DFT results

We ran PBE on TiC on 2.1 nm HfO2 and 0.7 nm SiO2, oxygen plane with 3 vacant, contact plane with 4 vacant, second plane with 2 N and found that its interfacial work of separation is 9.17 J/m^2. We ran PBE on the SiO$_2$(0.7 nm)/HfO$_2$(1.8 nm)/TiN heterostructure whose capping and oxygen planes respectively contain 1 Al and 3 N atoms and found that its interfacial work of separation is 7.03 J/m^2. When the MoC-gated HfO$_2$/SiO$_2$ stack (t_HfO$_2$ = 2.2 nm, t_SiO$_2$ = 1 nm, Y ×2 in cap plane, Ta ×3 and Ti ×1 in contact plane) is calculated with PBEsol rigid separation, the interfacial work of separation is 5.61 J/m^2.